First-principles data

At the TASK level, an O vacancy near the interface of Al2O3/SiO2 on the Si(001) substrate (interface 4 (bottom Si(001) face against a-SiO2), d = 0.9 Å into the SiO2, site bonded to 2 Si atoms) (remark: one site in one model; includes a wider rearrangement of the stack; not converged with the cell's size; the same calculation in HSE06 missed its lab check) shows an effective correlation energy U_eff at charge state +1 of -2.66 eV.

At the r²SCAN level, a Ga atom (bonded to 4 O; to 5 O without the defect; 3.90 Å from the defect) at an O vacancy (charge 0; the missing O was bonded to 1 In and 3 Ga; nearest metals Ga at 1.4 Å, In at 2.0 Å, Ga at 2.3 Å, Ga at 2.6 Å and Ga at 3.5 Å) in amorphous In-Ga-Zn oxide (In:Ga:Zn = 1:2:1) (remark: not checked against measurements; a learned potential made the glass; with the core hole its sign may differ) shows a Ga 1s binding energy shift in the initial-state approximation, relative to the Ga mean in the pristine film of 0.51 eV and a Ga 1s binding energy shift in the initial-state approximation, relative to the same atom without the defect of 0.46 eV.

At the r²SCAN level, a pair made of a nitrogen substitutional and a nickel interstitial defect in Si (overall spin moment 1 μB when the defect charge is 0, 0 μB when it is -1) shows a mass-weighted structural difference ΔQ = (Σ mi ΔR_i²)^½ between charge states 0 and -1 of 1.55 amu^½ Å and a largest shift in atomic position between the relaxed 0 and -1 charge states of 0.10 angstrom.

According to RPBE, ZnO (No. 186) (hexagonal wurtzite, one-dimensional strain perpendicular to (10-10), lateral cell dimensions kept constant) has a tensile Cauchy stress σ at a strain of 14.2% of 17.8 GPa, a tensile Cauchy stress σ at a strain of 14.6% of 17.7 GPa and a tensile Cauchy stress σ at a strain of 15% of 17.1 GPa.

According to r²SCAN, a pair made of a nitrogen-for-phosphorus substitution and an oxygen-for-phosphorus substitution in GaP (charge -1, C1 symmetry, local vibrational mode: the highest of 5) (remark: the cell may be too small) has a harmonic frequency of 529 cm⁻¹, a harmonic frequency calculated in the 64-atom host supercell with one k-point of 533 cm⁻¹, an ω_harm (¹⁶O→¹⁸O at defect O) of 528 cm⁻¹ and a harmonic vibrational frequency with the defect's ¹⁴N replaced by ¹⁵N of 511 cm⁻¹.

According to r²SCAN, N_Si at a 90° Si-core Shockley partial on the (0001) basal plane of SiC (No. 186) (4H polytype, Burgers vector 1/3⟨1-100⟩, line along ⟨11-20⟩, glide plane (0001), core structure: glide set, with the single-period reconstruction, one defect per 12.3 Å of line) (remark: not checked against measurements) has a (+1/0) transition level above the bulk valence band maximum for the defect at the dislocation core of 0.78 eV, a (0/-1) transition level above the bulk valence band maximum for the defect at the dislocation core of 1.52 eV, an ε(+1/0) − E_VBM in the bulk of 1.33 eV and an ε(0/-1) − E_VBM in the bulk of 1.83 eV.

At the r²SCAN level, an In atom (bonded to 5 O; to 6 O without the defect; 3.66 Å from the defect) at interstitial H (charge -1; as H on metal; nearest metals In at 1.8 Å, In at 2.8 Å, Zn at 2.9 Å, Ga at 3.2 Å and In at 3.2 Å) in amorphous In-Ga-Zn oxide (In:Ga:Zn = 10:1:1) (remark: such values missed their lab check, which had only other elements; a learned potential made the glass; usually not the lowest form at this charge; includes a lasting rearrangement of the glass) shows a ¹¹⁵In NQCC (C_Q) of -213 MHz and a quadrupolar asymmetry parameter ηQ of 0.69.

At the HSE level, a Si atom (bonded to 3 O at 1.62 to 1.65 Å; 1.9 Å from the defect's centre; 6.4 Å into the amorphous SiO2 from the other interface) at an O vacancy (charge +1; spin moment 1 μB; 5.9 Å into the amorphous SiO2 from the interface) in a stack of amorphous Al2O3/amorphous SiO2 heterostructure (remark: one small model of the interface) shows an IAO-derived net atomic charge q(Si) in the ground state of 1.39 e.

At the r²SCAN on HSE06 geometries level, Si on La's site next to a vacancy of O in hexagonal La2O3 (P-3m1) (charge +2, spin 1/2, on the O site with 6 La at a mean 2.73 Å, about Cs symmetry, nucleus: La with 6 O at 2.32 to 2.70 Å, 4.14 Å from the atom with the most spin, mean of 2 alike) shows a local spin population from Voronoi analysis of 0.101 electrons.

At the PBEsol on HSE06 geometries level, a cadmium-for-silicon substitution in quartz (SiO2) (No. 154) (charge +2, spin 2, about C2 symmetry, nucleus: Si with 4 O at 1.60 to 1.63 Å, 3.59 Å from the atom with the most spin, mean of 2 alike) (remark: a lower, rearranged state exists; the ground state is unsure; the isotropic part lacks core polarization) shows an isotropic part of the ²⁹Si hyperfine tensor of 1.28 MHz and a ²⁹Si dipolar hyperfine coupling T (A∥ = a_iso + 2T) of -0.12 MHz.

At the r²SCAN molecular dynamics level, one impact of a neutral 25 eV Ne atom on adsorbate-free Mo(110) (normal incidence, aimed 0.1 Å from the topmost Mo atom, impact parameters 0.10 Å to top-layer Mo and 1.47 Å to Mo lying 2.1 Å below the top, slab temperature 0 K, depth measured from the topmost host atom (negative above it)) (remark: one trajectory, not a mean) shows a potential energy change at 0.8 fs of -0.02 eV, a potential energy change at 5 fs of 0.00 eV, a potential energy change at 9.3 fs of 0.20 eV, a potential energy change at 13.5 fs of 2.68 eV, a potential energy change at 18.4 fs of 21.02 eV and a potential energy change at 22.1 fs of 7.25 eV.

According to HSE, a pair made of an aluminum-for-hafnium substitution and a tungsten-for-hafnium substitution in m-HfO2 (charge -2, spin 3/2, about C1 symmetry, nucleus: Hf with 7 O at 2.02 to 2.27 Å, 3.36 Å from the atom with the most spin) (remark: hardly checked against measurements for such a metal; the isotropic part lacks core polarization) has a ¹⁷⁷Hf Fermi contact hyperfine interaction of 7.30 MHz and an axial part (A∥ − A_iso)/2 of the ¹⁷⁷Hf hyperfine tensor of -0.24 MHz.

At the HSE level, a strontium-for-gallium substitution in GaAl3P4 (No. 215) (ordered phase of the alloy) (remark: not checked against measurements) shows a (+1/0) thermodynamic transition level above the valence band edge of 0.12 eV, a (+1/0) thermodynamic transition level below the conduction band edge of 2.19 eV, a (0/-1) thermodynamic transition level above the valence band edge of 0.65 eV and a (0/-1) thermodynamic transition level below the conduction band edge of 1.65 eV.

At the RPBE//r²SCAN+rVV10 level, the reaction S(g) → S(surface) on initially unpassivated aluminum (100) surface with sulfur adsorbed to an areal density of 3.1 atoms/nm² (1.27 nm² slab cell) (remark: r2SCAN+rVV10 missed its lab check; a rebuilt layer, which a real surface needn't reach) shows an avg. reaction energy, zero to current coverage of -4.54 eV.

According to r²SCAN, interstitial lanthanum diffusion in InP (path: the lowest for long-range travel, charge +3) (remark: a rival form or path lies close; this method missed its lab check) has a migration energy Em at ΔV/V0 = -1.5% (hydrostatic) of 0.786 eV, a migration energy Em at ΔV/V0 = +1.5% (hydrostatic) of 0.864 eV, a diffusion barrier with -2% equibiaxial strain applied in the (001) plane (most favourable orientation) of 0.737 eV, a diffusion barrier with +2% equibiaxial strain applied in the (001) plane (most favourable orientation) of 0.805 eV, a migration energy at -1% strain under uniaxial stress along [110], most favorable orientation of 0.794 eV and a migration energy at +1% strain under uniaxial stress along [110], most favorable orientation of 0.809 eV.

At the r²SCAN level, an iridium-for-titanium substitution in tetragonal BaTiO3 (No. 99) (remark: the perfect host is probably unstable at 0 K; the spin is unsure) shows an Ir local moment for q = +2 (PAW sphere) of 1.47 μB, an Ir local moment for q = +1 (PAW sphere) of 1.07 μB and an Ir local moment for q = 0 (PAW sphere) of 0.59 μB.

According to r²SCAN with half a core hole, an O atom (neighbours In at 2.12 Å (which has 5 O), In at 2.22 Å (6 O), In at 2.26 Å (6 O), In at 2.26 Å (6 O); 2.33 Å from the defect) at an O vacancy (charge +2; the missing O was bonded to 2 In and 1 Ga; nearest metals Ga at 2.3 Å, In at 2.5 Å, In at 2.5 Å, Ga at 2.6 Å and In at 2.9 Å) in amorphous In-Ga oxide (In:Ga = 3:1) (1 eV broadening, energy scale calibrated to ZnO's measured peak) (remark: such values missed their lab check; a learned potential made the glass) has an O K-edge XANES onset energy at σ = 0.25 Mb of 531.51 eV, an O K-edge XAS intensity-weighted average energy (IWAE, 528–548 eV) of 538.23 eV, a position of the 1st of 2 absorption peaks at the O K edge of 533.9 eV and an energy of the 2nd of 2 peaks in the O K-edge XANES of 540.0 eV.

According to r²SCAN, interstitial O in amorphous In-Ga oxide (In:Ga = 1:5) (at a site where it rests at charge 0 as a peroxide ion, with O bonded to Ga at 1.87 Å, Ga at 2.12 Å, and O bonded to Ga at 1.89 Å, Fermi level at the conduction band minimum, against ½O2) (remark: a learned potential made the glass; not checked against measurements, and a related check on crystals missed; one site in one model; includes a lasting rearrangement of the glass) has a formation energy of the defect in the -2 charge state of -1.70 eV.

At the LAK on r²SCAN geometries level, an O atom (bonded to 3 In and 1 Zn at 2.01 to 2.28 Å) in amorphous In-Ga-Zn-O (In:Ga:Zn = 2:1:2) (defect-free, melt-quenched sample 6) (remark: such values missed their lab check; a learned potential made the glass) shows a ¹⁷O C_Q of 2.35 MHz.

At the TASK level, an O vacancy near the interface of HfO2/SiO2 on Si(001) (model 2) (2.8 Å deep in a-SiO2 beyond interface no. 3 (second interface of SiO2 with HfO2), site bound to 2 Si) (remark: one site in one model; shallow levels aren't counted) shows a single stable charge state over the full range of EF in the Si gap of 0.00 e.

According to transition-state theory with Eckart tunneling on ωB97M-V//ωB97X-D3(BJ), the gas-phase conversion of GeH2(NH2)2 to GeH(NH2)3 via protonolysis by NH3 with release of H2 (remark: this method missed its lab check on rates) has a log10 k_HPL at 100 °C (k in cm³/molecule/s) of -36.3, a log10 k_HPL at 200 °C (k in cm³/molecule/s) of -31.7, a log10 k_HPL at 300 °C (k in cm³/molecule/s) of -28.6 and a log10 k_HPL at 400 °C (k in cm³/molecule/s) of -26.4.

According to PBEsol on r²SCAN geometries, interstitial niobium diffusion in RuSi (No. 221) (remark: not checked against measurements) has an energy cost of the true interstitial over the most stable form, where it replaces a host atom on its site of 1.65 eV.

According to DD-r²SCAN, a pair made of a germanium-for-gallium substitution and a lithium-for-gallium substitution in GaN (charge-state-specific ground-state geometry) (remark: not checked against measurements) has a (0/-1) thermodynamic transition level above the valence band edge of 1.09 eV, a d(ET − EV)/dp, 0/-1 level of -8 meV/GPa and a pressure derivative of the (0/-1) level depth below the conduction-band minimum of 46 meV/GPa.

According to r²SCAN, one F atom replacing one O atom in amorphous In-Ga-Zn oxide (In:Ga:Zn atomic ratio 1:3:2) (for the +1 charge state, with F as a fluoride anion, coordinated to In at 2.11 Å, In at 2.16 Å, Ga at 2.31 Å) (remark: a learned potential made the glass; it settled at another place or with other bonds) has a highest harmonic wavenumber of the defect with the host atoms frozen of 462 cm⁻¹ and a q_Bader of that F of -0.79 e.